amorphous Ga-Zn oxide (Ga:Zn = 2:1), O atom (bonded to 2 Ga and 1 Zn at 1.81 to 1.98 Å), defect-free, quenched sample 7; LAK on r2SCAN geometries (remark: such values missed their lab check; a learned potential made the glass); NQCC C_Q for ¹⁷O: 5.05 MHz
P63mc phase of GaN incorporating 1.2×10²¹ P atoms per cm³ in place of 2.78% of its N atoms, periodic charge-neutral doping, pristine r2SCAN lattice constants, SOC not included; TASK on r2SCAN geometries (remark: not checked against measurements); zone-folding-corrected conduction-band group velocity relative to the undoped band's, at the Fermi level that one electron per dopant would give: 0.99; unfolded conduction-band spectral weight at the Fermi level expected for one electron per dopant: 95 %; P character of the conduction band at the Fermi level corresponding to one electron per dopant: 0.8 %; conduction-band character from the original atom on the dopant site before substitution, at the one-electron-per-dopant Fermi level: 1.8 %
hydroxyl-covered hexagonal La2O3(0001) bearing 10.0 OH groups per square nanometer, surface O atom (bonded to H and 3 La, and to Mo of the adsorbate; donating an H bond to Cl; 0.1 Å below the adsorbate-free surface's top heavy atom) beside intact adsorbed MoO2Cl2, 0.83 nm⁻² coverage; PBEsol ΔSCF on r2SCAN+rVV10 geometries (remark: its lab check passed, but had no case like this; one of several forms of this termination; the surface is metastable, as it has a lower form; partly dissociated, with a bond stretched by over 18%; the substrate's O line converged slowly; a bond of the surface opens; a little less sure, as it converged slowly); O 1s BE shift from the substrate signal: 2.20 eV
monoclinic zirconia, Ge atom occupying a Zr lattice site paired with a Nb atom occupying a Zr lattice site (GeZr–NbZr), charge -2, spin 1/2, about C1 symmetry, nucleus: O with 3 Zr at 2.12 to 2.31 Å, 1 Nb at 2.18 Å and 1 O at 2.42 Å, 2.18 Å from the atom with the most spin; r2SCAN on HSE06 geometries (remark: in a test radical the isotropic part was over 25% off the all-electron value); isotropic hyperfine interaction with the oxygen-17 nucleus: -2.95 MHz; anisotropic part b of the ¹⁷O hyperfine interaction (A∥ = a_iso + 2b): -3.60 MHz